At the PET-OMat-S (machine-learned potential) level, HfSc3Ru6Ni2 (R3m, rhombohedral) shows a ΔEf of -0.39 eV per atom.

At the MACE-MPA-0 (machine-learned potential) level, TaWN2 (P-3m1, trigonal) shows a ΔEf of -0.57 eV per atom.